Simulation summary

Compound, Case, Functional, Remark, Spin splitting of the conduction band edge (minority minus majority) [eV]
4H-SiC (P63mc) with B on 2.08% of the C sites (1.0×10²¹ cm⁻³), "periodic array of neutral dopants, site beside 4 Si (quasi-cubic), at the undoped r2SCAN lattice, site symmetry 3m, no spin-orbit coupling", HSE06 on r2SCAN geometries, "not checked against measurements; another form is close in energy, and other methods may prefer it; unreliable, as the coarse k-mesh may polarize the carriers falsely; its carriers are neither clearly free nor bound", 0.008